DFT results

(10-10) hexagonal CdTe surface, 4.0 Å thick; r²SCAN; ionization potential 5.56 eV; vs experiment: CdTe (F-43m): ionisation energy 5.78 eV
(110) MgV2O6 surface (space group C2/m, #12), 13.0 Å thick; GGA-PBE; ionization potential 7.46 eV
GeSb2Se4 (space group R3m, #160), sheet, number of layers: 1; rev-vdW-DF2 (remark: doubtful); ionization potential 5.81 eV
In2AlGa3Se4S2, sheet; r²SCAN (remark: doubtful); ionization potential 6.01 eV